formula & symmetry & case & method & average bond length from Ca to its 3 closest atoms [angstrom] & average bond length from Sr to its 3 closest atoms [angstrom] \\
\hline
SrCaN & P2/m & 1/1 superlattice & r2SCAN & 2.443 & 2.589 \\